First-principles data

* gas-phase reaction NbCl5(C2H4) → NbCl5 + C2H4: CCSD(T)//PBE0-D3(BJ) (remark: not checked against measurements) bond dissociation enthalpy at 298 K 23.8 kJ/mol
* rock salt Al0.67Sc0.33N with Mg on 2.08% of the cation sites and Hf on 2.08% of the cation sites, stress-free, one quasi-random Al30Sc16HfMgN48 cell: LDA (remark: not checked against measurements) lattice constant a 4.194 Å
* second intermediate in the aqueous cleavage of the Si-O bond of SiF3-OSi(OH)2F (a cluster model of SiO2) by HF with H3O⁺, 3 further explicit waters, etchant at 1 mol/L, its parts already together, associative path; at this point: adduct: ωB97M-V/SMD//B3LYP-D4 Si-O Wiberg bond order (bond to the leaving group) 0.56, intrinsic atomic orbital charge on the central Si 1.99 e, intrinsic atomic orbital charge on the leaving O -1.03 e
* cubic Al3Sc (space group No. 221), P trapped at a vacancy of Al: r²SCAN+rVV10 on rescaled r²SCAN geometries (remark: not checked against measurements) log10 of the vacancies per host atom needed to trap half of the P (100 °C) -43.0, log10 of the vacancies per host atom needed to trap half of the P (400 °C) -24.2, log10 of the vacancies per host atom needed to trap half of the P (800 °C) -15.4